Simulation summary

Q: What does DFT (PBE) give for TiW2NbO8 (space group Pmmm)?
A: The minimum optical phonon frequency ω<sub>min</sub> at the Γ point (imaginary modes negative) is 32.39 cm^-1.